Calculated properties

GGA-PBEsol run on FrCoF6 in R-3, No. 148, in the FrRhF6 lattice (remark: without LO-TO splitting) finished: highest phonon wavenumber at q = 0 (without LO–TO splitting) = 654 1/cm
PBEsol+D3 run on InGaAl2Sb4 in P-4m2, No. 115, at a pressure of 3 GPa (remark: without LO-TO splitting) finished: highest phonon wavenumber at q = 0 (without LO–TO splitting) = 351 1/cm
SevenNet-0 (machine-learned potential) run on MnRu3Ga2 in P-3m1, No. 164, in the MnNi3Ga2 lattice (remark: without LO-TO splitting) finished: highest phonon wavenumber at q = 0 (without LO–TO splitting) = 270 1/cm
GGA-PBEsol run on CsNa2Bi in Pmmn, at 6 GPa (remark: doubtful: the result may have an error that comes from the set-up or the analysis; without LO-TO splitting) finished: highest phonon wavenumber at q = 0 (without LO–TO splitting) = 192 1/cm
PET-OMat-S (machine-learned potential) run on PdCu2 in C2/m, No. 12, at a pressure of 4 GPa (remark: without LO-TO splitting) finished: highest phonon wavenumber at q = 0 (without LO–TO splitting) = 247 1/cm
HSE06 hybrid DFT run on RbVCl3 in P6_3/mmc, No. 194 (remark: not the ground state; without LO-TO splitting) finished: highest phonon wavenumber at q = 0 (without LO–TO splitting) = 327 1/cm
PBEsol+SOC run on MgPtSn in F-43m (remark: without LO-TO splitting) finished: highest phonon wavenumber at q = 0 (without LO–TO splitting) = 244 1/cm
GGA-PBEsol run on CdHgSeTe in Pm, No. 6, -0.8% strain applied along the [001] axis (remark: without LO-TO splitting) finished: highest phonon wavenumber at q = 0 (without LO–TO splitting) = 174 1/cm
DFT-LDA run on AlBr2I in P-1, No. 2, at a pressure of 2 GPa (remark: without LO-TO splitting) finished: highest phonon wavenumber at q = 0 (without LO–TO splitting) = 432 1/cm
MACE-MPA-0 (machine-learned potential) run on Sc3RhAl3Si2 in P-62m, No. 189 (remark: without LO-TO splitting) finished: highest phonon wavenumber at q = 0 (without LO–TO splitting) = 316 1/cm
GGA-PBEsol run on In4NP2As in P3m1, No. 156 (remark: without LO-TO splitting) finished: highest phonon wavenumber at q = 0 (without LO–TO splitting) = 499 1/cm
r2SCAN meta-GGA run on CuPSe in Pnma, No. 62 (remark: without LO-TO splitting) finished: highest phonon wavenumber at q = 0 (without LO–TO splitting) = 420 1/cm
BEEF-vdW run on Sc2SiS in R-3m, No. 166 (remark: without LO-TO splitting) finished: highest phonon wavenumber at q = 0 (without LO–TO splitting) = 369 1/cm
GGA-PBEsol run on MnP-type PdSi in Pnma (remark: without LO-TO splitting) finished: highest phonon wavenumber at q = 0 (without LO–TO splitting) = 383 1/cm
r2SCAN meta-GGA run on KCa2InBr6 in R3, No. 146 (remark: without LO-TO splitting) finished: highest phonon wavenumber at q = 0 (without LO–TO splitting) = 200 1/cm
MACE-MPA-0 (machine-learned potential) run on L12 TiIr3 in Pm-3m, +2% biaxial strain in the (111) plane, other dimensions held (remark: without LO-TO splitting) finished: highest phonon wavenumber at q = 0 (without LO–TO splitting) = 164 1/cm